Q: What does r²SCAN+U give for K2MnV2O7 in P-42_1m?
A: The shear modulus is 17 GPa and the Young's modulus is 44 GPa.

Q: What does r²SCAN+U give for Ni2Te3O8 in C2/c?
A: The largest atomic moment is 1.70 μB, the magnetisation is 0.00 T and the lead of parallel spins over the best other order is -8 meV per magnetic atom.